Simulation summary

At the PBEsol on r²SCAN geometries level, vacancy-mediated In diffusion in molybdenum monocarbide (MoC) [#187] (on Mo's site, paired with a vacancy of Mo, rich limits set by the pure elements or spontaneous vacancies, ignoring other compounds) (remark: the same calculation in r2SCAN missed its lab check; diffusion in real samples may be far faster) shows an activation energy of diffusion with equilibrium vacancies (Mo-rich) of 9.19 eV and an activation energy of diffusion with equilibrium vacancies (C-rich) of 8.74 eV.

According to rev-vdW-DF2, SiH2I2 on the Ni/Si-terminated (111) facet of NiSi after preadsorption of 1.9 Cp rings per nm² (1.54 nm² cell) (remark: this method missed its lab check on clean surfaces; an adsorbed state may be short-lived; the clean surface's cell may differ in width; it binds differently on the clean surface) has a change in adsorption energy from the clean surface (positive if weaker) of 0.06 eV.

At the level of a mean-field microkinetic model on r²SCAN+rVV10//rev-vdW-DF2 (worse than guessing on published processes), thermal ALD of Co on Co(0001) from Co(EtCp)2, then H2O (doses: 10 Pa for 2 s then 100 Pa for 10 s, with 5 s purges) (remark: this model missed its lab check; the model has no sink for the precursor's carbon, so any that stays limits growth; saturation is unsure, as dense layers rebuild the surface) shows a lowest temperature of the ALD window (scanned from 50 to 400 °C) of 350 °C.

At the RPBE//rev-vdW-DF2 level, the elementary step *SiI3OCH(CH3)2 → *SiI2OCH(CH3)2 + *I on the Si/Ti-terminated (131) facet of TiSi2 (C54 structure, a < b < c) (remark: it probably has a faster way to split) shows an energy of the transition state relative to the gas-phase reactant of -0.88 eV.

At the r²SCAN level, InAlP2 (P-4m2) with O on 1.56% of the P sites (3.4×10²⁰ cm⁻³) (ordered alloy, periodic array of neutral dopants, at the undoped r2SCAN lattice, site symmetry mm2) (remark: not checked against measurements) shows a mean nearest-neighbor distance of O of 2.342 Å, a shortest nearest-neighbor distance of O of 1.793 Å, a longest nearest-neighbor distance of O of 2.891 Å, a displacement of O from the lattice site of 0.67 Å, a magnetic moment per dopant of 1 μB and a mean nearest-neighbor distance of the replaced atom in the undoped host of 2.463 Å.

According to HISS, a N–Li defect pair (N(O)–Li(Zn)) in IGZO (InGaZnO4) [#10] (with its cations ordered, on the O site with 2 Ga + 2 Zn neighbours at a mean 2.03 Å, net spin 1 μB at charge +1 and 0 μB at charge 0) (remark: one charge is never the lowest (negative U); this method missed its lab check) has a transition level above valence band (+1/0) of 2.19 eV and a transition level below conduction band (+1/0) of 1.85 eV.

At the r²SCAN level, an O–Si defect pair (O(i)–Si(In)) in c-indium oxide (charge +1, C1 symmetry, local vibrational mode: the 3rd highest of 5 found about its light atoms, mainly a stretch of O-Si) (remark: its lab check passed, but had no case like this) shows a harmonic wavenumber of 729 cm-1, a harmonic wavenumber (³⁰Si in place of ²⁸Si at the defect's Si) of 721 cm-1, a harmonic wavenumber (¹⁸O in place of ¹⁶O at the defect's O) of 727 cm-1 and a harmonic wavenumber (¹⁸O in place of ¹⁶O at an O 1.72 Å from the defect's Si) of 716 cm-1.

According to TASK, an O vacancy with added 2 F near the interface of orthorhombic HfO2(100) on amorphous SiO2 (0.3 Å into the orthorhombic HfO2 from interface 1) (remark: one site in one model; a metastable level in HSE06; involves a charge at which the stack's own anions bond to each other; the same calculation in HSE06 missed its lab check) has a transition level above valence band of orthorhombic HfO2 (+2/+1) of 0.67 eV.